the lanthanum germanide LaGe5 (Immm, #71) was studied in r2SCAN, where its CIELAB lightness equals 85, its color coordinate a* equals 0.00, its CIE b* equals 1 and its CIELAB chroma C* equals 1.

Within r2SCAN, intermetallic ScCu4Ag (F-43m, #216) is found to have a CIELAB lightness of 81, a color coordinate a* of 2, a CIE b* of 6 and a CIELAB chroma C* of 6.

intermetallic Sc2Mg2Ag3Zn (P-4m2, #115) was studied in r2SCAN, where its CIELAB lightness equals 75, its color coordinate a* equals 4, its CIE b* equals 8 and its CIELAB chroma C* equals 9.

Within r2SCAN, intermetallic CrFeAl (I4mm, #107) is found to have a CIELAB lightness of 79, a color coordinate a* of -1, a CIE b* of 3 and a CIELAB chroma C* of 3.

the yttrium manganese copper carbide Y2MnCuC (P4/mmm, #123) was studied in r2SCAN, where its CIELAB lightness equals 72, its color coordinate a* equals -6, its CIE b* equals 4 and its CIELAB chroma C* equals 7.

Within r2SCAN, the scandium iridium zinc boride Sc2Ir5ZnB2 (P4/mbm, #127) is found to have a CIELAB lightness of 76, a color coordinate a* of 0.00, a CIE b* of 1 and a CIELAB chroma C* of 1.

Ca2MgIr4Ge3 (P-4m2) was studied in r2SCAN, where its CIELAB lightness equals 78, its color coordinate a* equals 0.00, its CIE b* equals 1 and its CIELAB chroma C* equals 1.

intermetallic Sc4Co3Cu (P4/mmm, #123) was studied in r2SCAN, where its CIELAB lightness equals 72, its color coordinate a* equals 1, its CIE b* equals -3 and its CIELAB chroma C* equals 3.

Li8Hg3 (R-3m) was studied in r2SCAN, where its CIELAB lightness equals 96, its color coordinate a* equals -1, its CIE b* equals 2 and its CIELAB chroma C* equals 3.

Within r2SCAN, Sc6Cu5Al (Cmmm) is found to have a CIELAB lightness of 70, a color coordinate a* of 4, a CIE b* of 4 and a CIELAB chroma C* of 5.

Sc3SiN (Pm-3m, #221) was studied in r2SCAN, where its CIELAB lightness equals 63, its color coordinate a* equals 10, its CIE b* equals -4 and its CIELAB chroma C* equals 11.

the yttrium palladium selenide Y4PdSe3 (Cmmm, #65) was studied in r2SCAN, where its CIELAB lightness equals 62, its color coordinate a* equals 1, its CIE b* equals 3 and its CIELAB chroma C* equals 3.

Within r2SCAN, intermetallic Sr4Pt2Au (R-3m, #166) is found to have a CIELAB lightness of 65, a color coordinate a* of 2, a CIE b* of -12 and a CIELAB chroma C* of 12.

Within r2SCAN, the dysprosium cobalt boride DyCo2B2 (I4/mmm, #139) is found to have a CIELAB lightness of 75, a color coordinate a* of 1, a CIE b* of 9 and a CIELAB chroma C* of 9.

Within r2SCAN, intermetallic Sc2Ni4ZnGa3 (P-4m2, #115) is found to have a CIELAB lightness of 76, a color coordinate a* of 2, a CIE b* of -2 and a CIELAB chroma C* of 3.

Within r2SCAN, Hf4SnC2P (P-6m2) is found to have a CIELAB lightness of 78, a color coordinate a* of 1, a CIE b* of 6 and a CIELAB chroma C* of 6.

Within r2SCAN, the strontium rhodium antimonide SrRh5Sb3 (Cmcm, #63) is found to have a CIELAB lightness of 78, a color coordinate a* of 4, a CIE b* of 2 and a CIELAB chroma C* of 4.

Within r2SCAN, intermetallic Rh5Zn2Al (I4/mmm, #139) is found to have a CIELAB lightness of 85, a color coordinate a* of 2, a CIE b* of 2 and a CIELAB chroma C* of 2.

Within r2SCAN, ZrTaC (C2/m) is found to have a CIELAB lightness of 74, a color coordinate a* of 0.00, a CIE b* of 7 and a CIELAB chroma C* of 7.

Within r2SCAN, intermetallic PdPtIn (C2/m, #12) is found to have a CIELAB lightness of 80, a color coordinate a* of 0.00, a CIE b* of 4 and a CIELAB chroma C* of 4.

Within r2SCAN, YRh2B2C (I4/mmm) is found to have a CIELAB lightness of 76, a color coordinate a* of 0.00, a CIE b* of -1 and a CIELAB chroma C* of 1.

the titanium copper silicide Ti3Cu4Si6 (I4/mmm, #139) was studied in r2SCAN, where its CIELAB lightness equals 78, its color coordinate a* equals -1, its CIE b* equals 3 and its CIELAB chroma C* equals 3.

the lanthanum rhodium aluminum germanide La2Rh4AlGe3 (P-4m2, #115) was studied in r2SCAN, where its CIELAB lightness equals 75, its color coordinate a* equals -1, its CIE b* equals 1 and its CIELAB chroma C* equals 1.

YSc2CuAl3Ge2 (Amm2, #38) was studied in r2SCAN, where its CIELAB lightness equals 78, its color coordinate a* equals 0.00, its CIE b* equals 2 and its CIELAB chroma C* equals 2.

Within r2SCAN, ordered Ba0.75Sr0.25Zn (P4/mmm, #123) is found to have a CIELAB lightness of 82, a color coordinate a* of -2, a CIE b* of -5 and a CIELAB chroma C* of 5.

Ti3Co2Al (P4/mmm) was studied in r2SCAN, where its CIELAB lightness equals 77, its color coordinate a* equals 0.00, its CIE b* equals -1 and its CIELAB chroma C* equals 1.

Within r2SCAN, intermetallic MgTi2Ir2 (P4/mbm, #127) is found to have a CIELAB lightness of 77, a color coordinate a* of -2, a CIE b* of 3 and a CIELAB chroma C* of 4.

intermetallic CaScGa2 (Amm2, #38) was studied in r2SCAN, where its CIELAB lightness equals 76, its color coordinate a* equals 1, its CIE b* equals 6 and its CIELAB chroma C* equals 6.

Within r2SCAN, intermetallic TaNbVW (F-43m, #216) is found to have a CIELAB lightness of 78, a color coordinate a* of 0.00, a CIE b* of 1 and a CIELAB chroma C* of 1.

Within r2SCAN, AgAuZn (P-6m2) is found to have a CIELAB lightness of 92, a color coordinate a* of -2, a CIE b* of 6 and a CIELAB chroma C* of 6.

Within r2SCAN, MgPd2Ga2 (C2/c) is found to have a CIELAB lightness of 80, a color coordinate a* of 0.00, a CIE b* of 6 and a CIELAB chroma C* of 6.

Within r2SCAN, intermetallic Sc3AgGa2 (P4/mmm, #123) is found to have a CIELAB lightness of 79, a color coordinate a* of 1, a CIE b* of 5 and a CIELAB chroma C* of 5.